Simulation summary

We ran r²SCAN on CrPd<sub>6</sub>Pt<sub>2</sub> (P-1) and found that its elastic constant (C45) is -12.4 GPa, its elastic constant (C46) is -1.9 GPa and its elastic constant (C56) is 10.7 GPa.
We ran r²SCAN on La<sub>2</sub>ScHfAs<sub>4</sub> (P2/m) and found that its elastic constant (C44) is 71.7 GPa, its elastic constant (C55) is 71.1 GPa, its elastic constant (C66) is 54.0 GPa, its elastic constant (C15) is -22.5 GPa, its elastic constant (C25) is 22.3 GPa and its elastic constant (C35) is -0.6 GPa.